Calculated properties

According to PBEsol, tetragonal magnesium fluoride has a min. optical phonon freq. at Γ (imag. as negative) of 83.40 1/cm, an average high-frequency dielectric constant of 1.999, a static refractive index n(0) averaged over directions of 1.414 and a Δn (n<sub>e</sub> − n<sub>o</sub>) of 0.011. As measured, it has an electronic permittivity of 1.9 (rutile), a refractive index of 1.38 (approximate) and a size of the birefringence of 0.012 (single crystal, green light, optically positive).
According to MACE-MPA-0 (machine-learned potential), ZnSnSb2 [I-42d] has a min. optical phonon freq. at Γ (imag. as negative) of 42.09 1/cm.
According to PET-OMAD-S+D3(BJ) (machine-learned potential), chalcopyrite silver aluminum selenide [I-42d, No. 122] (biaxially strained by -4.5% in the (100) plane, cell otherwise fixed) has a min. optical phonon freq. at Γ (imag. as negative) of -47.83 1/cm.
At the CHGNet 0.3.0 (machine-learned potential) level, chalcopyrite magnesium silicon nitride (-1.2% isotropic strain within the (001) plane) shows a min. optical phonon freq. at Γ (imag. as negative) of 236.1 1/cm.
According to PBEsol, VInBa<sub>2</sub>O<sub>6</sub> [P4/mmm, No. 123] has a min. optical phonon freq. at Γ (imag. as negative) of -441.6 1/cm.
At the PET-OMAD-S (machine-learned potential) level, AlIn<sub>2</sub>P<sub>2</sub>Sb [Imm2, No. 44] (biaxially strained by +1.5% in the (100) plane, cell otherwise fixed) shows a min. optical phonon freq. at Γ (imag. as negative) of 55.28 1/cm.
At the GFN1-xTB (tight binding) level, ordered Sn<sub>0.5</sub>Ge<sub>0.25</sub>Si<sub>0.25</sub> [Pmm2, No. 25] (+2% isotropic strain within the (001) plane) shows a min. optical phonon freq. at Γ (imag. as negative) of 19.78 1/cm.
At the PBEsol level, C15 Ir<sub>2</sub>Ca [Fd-3m, No. 227] shows a min. optical phonon freq. at Γ (imag. as negative) of 64.60 1/cm.
According to LDA, boron arsenide (BAs) [P6<sub>3</sub>/mmc, No. 194] (+1% isotropic strain within the (0001) plane) has a min. optical phonon freq. at Γ (imag. as negative) of 23.25 1/cm.
At the MACE-MPA-0 (machine-learned potential) level, Fe<sub>2</sub>LaSrO<sub>6</sub> [P4/mmm, No. 123] shows a min. optical phonon freq. at Γ (imag. as negative) of 68.90 1/cm.
At the PET-MAD-S 1.6+D3(BJ) (machine-learned potential) level, wurtzite mercury telluride [P6<sub>3</sub>mc, No. 186] (-0.75% isotropic strain within the (11-20) plane) shows a min. optical phonon freq. at Γ (imag. as negative) of 17.43 1/cm.
At the SevenNet-l3i5+D3(BJ) (machine-learned potential) level, CdZnO2 [R3m] (+1% biaxial strain in the (11-20) plane) shows a min. optical phonon freq. at Γ (imag. as negative) of 61.38 1/cm.
According to PBEsol, MgCdTe2 [R3m] (-1% biaxial strain in the (0001) plane) has a min. optical phonon freq. at Γ (imag. as negative) of 30.55 1/cm.
At the PBEsol level, ordered ZnTe<sub>0.25</sub>Se<sub>0.75</sub> [R3m, No. 160] shows a min. optical phonon freq. at Γ (imag. as negative) of 37.02 1/cm.
According to LDA, a 2D slab of indium monosulfide (InS) (in the unit cell of InSe) has a min. optical phonon freq. at Γ (imag. as negative) of 44.15 1/cm.
At the PBEsol level, fluorite-type SnO2 [Fm-3m] shows a min. optical phonon freq. at Γ (imag. as negative) of 311.4 1/cm.